{"formula": "Cu", "sg": "Fm-3m", "case": "solute W on the (100) surface, unreconstructed, with the step along [011], on the vicinal (9 -1 1) surface with terraces 11.4 Å wide, one W per 7.6 Å of step, with W as an adatom on the terrace", "xc": "GGA-PBEsol", "height relative to the unrelaxed terrace [angstrom]": 1.56, "minimum W-Cu distance [angstrom]": 2.42}